DFT-r2SCAN run on Ba₂TiTaO₆ (P4/mmm) (remark: doubtful) finished: density of states within about 0.2 eV of the Fermi level = 0.217 states/eV per atom